With DFT (PBEsol), we obtain for Sc3GeN [Pm-3m] (remark: without LO-TO splitting) a highest phonon wavenumber at q = 0 (without LO–TO splitting) of 556 1/cm.
With PET-OMAD-S+D3(BJ) (machine-learned potential), we obtain for C4H6O2Se2 [P-1] (remark: without LO-TO splitting) a highest phonon wavenumber at q = 0 (without LO–TO splitting) of 3074 1/cm.
Calculations on the Ni-Al compound Ni5Al6 [Immm] with PET-OMat-S (machine-learned potential) (remark: without LO-TO splitting) yield a highest phonon wavenumber at q = 0 (without LO–TO splitting) of 370 1/cm.
With DFT (PBEsol), we obtain for the Ta-Re compound Ta8Re [I4/mmm] (remark: without LO-TO splitting) a highest phonon wavenumber at q = 0 (without LO–TO splitting) of 166 1/cm.
Calculations on neptunium fluoride (NpF4) [I41/amd] with DFT (PBEsol) (remark: without LO-TO splitting) yield a highest phonon wavenumber at q = 0 (without LO–TO splitting) of 463 1/cm.
With DFT (PBEsol), we obtain for CaP2GeO6 [R-3] (remark: without LO-TO splitting) a highest phonon wavenumber at q = 0 (without LO–TO splitting) of 952 1/cm.
Calculations on SbS2H [R3m] with rVV10 (remark: without LO-TO splitting) yield a highest phonon wavenumber at q = 0 (without LO–TO splitting) of 564 1/cm.
With SevenNet-0 (machine-learned potential), we obtain for KVHFCl2 [Pmmm] (remark: without LO-TO splitting) a highest phonon wavenumber at q = 0 (without LO–TO splitting) of 1846 1/cm.
With DFT-LDA, we obtain for RbHf2Cl6 [P-31m] (remark: without LO-TO splitting) a highest phonon wavenumber at q = 0 (without LO–TO splitting) of 305 1/cm.
Calculations on CCrMo [P3m1] with PET-OMat-S (machine-learned potential) (remark: without LO-TO splitting) yield a highest phonon wavenumber at q = 0 (without LO–TO splitting) of 656 1/cm.
With DFT-LDA, we obtain for lithium cadmium gallium telluride (LiCd2GaTe4) [I-4] (remark: without LO-TO splitting) a highest phonon wavenumber at q = 0 (without LO–TO splitting) of 371 1/cm.
With r2SCAN+D3(BJ), we obtain for MgGeO2 [I4mm] (remark: without LO-TO splitting) a highest phonon wavenumber at q = 0 (without LO–TO splitting) of 655 1/cm.
Calculations on Cs2TiI3Cl3 [Fmm2] with SevenNet-l3i5+D3(BJ) (machine-learned potential) (remark: without LO-TO splitting) yield a highest phonon wavenumber at q = 0 (without LO–TO splitting) of 330 1/cm.
Calculations on the Ti-Ta-Al compound TiTa2Al2 [P4/mbm] with DFT (PBEsol) (remark: without LO-TO splitting) yield a highest phonon wavenumber at q = 0 (without LO–TO splitting) of 476 1/cm.
Calculations on VHf2Pt2S10 [P-3m1] with MACE-MPA-0+D3(BJ) (machine-learned potential) (remark: without LO-TO splitting) yield a highest phonon wavenumber at q = 0 (without LO–TO splitting) of 341 1/cm.
Calculations on La2CdZnSb2O2 [P-4m2] with MACE-MPA-0 (machine-learned potential) (remark: without LO-TO splitting) yield a highest phonon wavenumber at q = 0 (without LO–TO splitting) of 391 1/cm.